formula	theory	result
Pb hop via O-Si⁴⁺-O (Si(110)/SiO2 interface, model A, around site 12, ∠Si-O-Si 131°/129°, strain +3.8%)	r²SCAN (VASP, relaxed)	E_form vs. the atom in crystalline Si 2.50 eV; ΔE of the hop 0.519 eV
oxygen on Pd_ML/Ru(0001) exposed to 1 L O2 at 450 K	kinetic Monte Carlo on r²SCAN (our DFT code)	oxygen coverage 0.00 ML